First-principles data

DFT-r2SCAN gives the (10-10) surface of NiGa35N36 (P3m1) a γ$_{surf}$ of 1.8 J/m^2.
r2SCAN+rVV10 gives the (212) surface of Pb9TiO11 (P4) a γ$_{surf}$ of 0.5 J/m^2.
DFT-r2SCAN gives the (010) surface of La3AuO (Pnma) a γ$_{surf}$ of 0.9 J/m^2.
optB86b-vdW gives the (010) facet of TiTe$_5$ (titanium telluride) (#63) a γ$_{surf}$ of 0.2 J/m^2.
DFT-r2SCAN predicts that the (11-1) surface of Hg12Cd11BeO24 (C2/m) (remark: perhaps lowered by a distortion) has a γ$_{surf}$ of 0.5 J/m^2.
r2SCAN+D4 predicts that the (201) BiSbS$_3$ surface (#62) has a γ$_{surf}$ of 0.3 J/m^2.
DFT-r2SCAN gives the (100) facet of Y$_{16}$Zn$_7$CrS$_{32}$ (yttrium zinc chromium sulfide) (#215) a γ$_{surf}$ of 0.6 J/m^2.
r2SCAN+rVV10 predicts that the (0001) ZnZrB$_4$C$_{16}$N$_{16}$ surface (#164) has a γ$_{surf}$ of 0.2 J/m^2.
DFT-r2SCAN gives the (11-21) facet of Hf-Mo compound HfMo$_2$ (#194) a γ$_{surf}$ of 3.0 J/m^2.
DFT-r2SCAN gives the (10-11) facet of NiSi$_{64}$ (nickel silicide) (#166) (without spin polarization) a γ$_{surf}$ of 1.4 J/m^2.
DFT-r2SCAN predicts that the (100) facet of Rh-Pt compound Rh$_{13}$Pt$_3$ (#38) has a γ$_{surf}$ of 2.5 J/m^2.
DFT-r2SCAN gives the (10-10) surface of D019 ZrNi3 (P63/mmc) (no spin) a γ$_{surf}$ of 2.3 J/m^2.